At the r²SCAN level, Ca<sub>2</sub>HfTaP<sub>4</sub> (P2/m, no. 10) shows an ε<sub>1</sub> at 633 nm of 2.7 and an ε<sub>2</sub> at 633 nm of 11.
According to r²SCAN, Ag<sub>3</sub>Sn<sub>4</sub> (C2/m, no. 12) has an ε<sub>1</sub> at 633 nm of -26 and an ε<sub>2</sub> at 633 nm of 18.
According to r²SCAN, ZrMoP (P-62m, no. 189) has an ε<sub>1</sub> at 633 nm of 21 and an ε<sub>2</sub> at 633 nm of 25.
At the r²SCAN level, SrAuZn<sub>3</sub> (I4mm, no. 107) shows an ε<sub>1</sub> at 633 nm of -18 and an ε<sub>2</sub> at 633 nm of 14.
At the r²SCAN level, Ir<sub>2</sub>HfIn (I4/mmm, no. 139) shows an ε<sub>1</sub> at 633 nm of 14 and an ε<sub>2</sub> at 633 nm of 14.
According to r²SCAN, Zr<sub>5</sub>Si<sub>2</sub>Se<sub>2</sub> (Cmce, no. 64) has an ε<sub>1</sub> at 633 nm of -0.19 and an ε<sub>2</sub> at 633 nm of 17.
According to r²SCAN, Ca2Ni3Si2 (Pmma) has an ε<sub>1</sub> at 633 nm of -4.5 and an ε<sub>2</sub> at 633 nm of 14.
According to r²SCAN, MgAg<sub>2</sub>Au (I-4m2, no. 119) has an ε<sub>1</sub> at 633 nm of -17 and an ε<sub>2</sub> at 633 nm of 3.2.
At the r²SCAN level, Sc<sub>2</sub>Ir<sub>5</sub>InSi<sub>2</sub> (P4/mbm, no. 127) shows an ε<sub>1</sub> at 633 nm of 6.1 and an ε<sub>2</sub> at 633 nm of 13.
According to r2SCAN+rVV10, SbTe<sub>3</sub> (Pmmm, no. 47) has an ε<sub>1</sub> at 633 nm of -33 and an ε<sub>2</sub> at 633 nm of 12.
At the r²SCAN level, CoRhPt<sub>6</sub> (P4/mmm, no. 123) shows an ε<sub>1</sub> at 633 nm of -19 and an ε<sub>2</sub> at 633 nm of 29.
According to r²SCAN, Ta<sub>4</sub>Pd<sub>2</sub>N (Fd-3m, no. 227) has an ε<sub>1</sub> at 633 nm of 5.5 and an ε<sub>2</sub> at 633 nm of 24.
At the r²SCAN level, Sr<sub>2</sub>NiIrZn<sub>6</sub> (R-3m, no. 166) shows an ε<sub>1</sub> at 633 nm of 1.7 and an ε<sub>2</sub> at 633 nm of 11.
According to r²SCAN, NiAgZn<sub>2</sub> (P4/mmm, no. 123) has an ε<sub>1</sub> at 633 nm of -9.3 and an ε<sub>2</sub> at 633 nm of 9.1.
According to r²SCAN, ZnGaAl<sub>2</sub> (P4/mmm, no. 123) has an ε<sub>1</sub> at 633 nm of -46 and an ε<sub>2</sub> at 633 nm of 37.
At the r²SCAN level, CaAg<sub>2</sub>SbS<sub>4</sub> (I-4m2, no. 119) shows an ε<sub>1</sub> at 633 nm of 2.8 and an ε<sub>2</sub> at 633 nm of 5.0.